Calculated properties

monoclinic Sr2CaWO6(1 0 -1) surface by r2SCAN => surface energy 1.19 J/m2
LaScCu4(10-12) surface [P6/mmm] by r2SCAN => work function 3.39 eV
LaMgAl11O19 [P63mc] by HSE06 => calculated least direct gap 6.91 eV, calculated band gap with spin-orbit coupling 6.85 eV, density 4.27 g/cm³, energy above competing phases -5 meV/atom; vs experiment: LaMgAl11O19 (hexagonal, P63/mmc): density 4.18 g/cm³ (single crystal)
BiMg2O2(AsO4) [Cmcm], (0 1 0) slab by the study of adsorption in HSE06 (starting from r2SCAN's structures) => adsorption energy of OH by HSE06 1.52 eV
Y5CuTe4 [I4/m] by r2SCAN => net moment 0.00 μB/atom
Sr15NiGe16O48 [Imm2] by r2SCANh (remark: the magnetic order is undecided) => net moment 0.03 μB/atom
PrMoO4Br [C2/m] by HSE06 => density 4.62 g/cm³, energy above competing phases -17 meV/atom
Bi2Mg4O9 [P-3c1] by an optimally tuned hybrid with spin-orbit coupling => calculated band gap 3.51 eV
Ga2TeSe2 [Cc] by r2SCAN => electronic permittivity by r2SCAN 8.80
Ag2BeGeS4 [I-4] by a fit to the RPA's screening (on r2SCAN's bands) => inverse range of the screening 1.29 Å⁻¹
Ti3InC2 [P63/mmc], isolated Mn impurity by r2SCAN => heat of solution of Mn 0.35 eV, heat of solution of Mn at saturation 0.36 eV, change of volume by one atom of Mn -2.5 Å³
LiCo5Al6 [Cmmm] by r2SCAN => energy of formation -0.45 eV/atom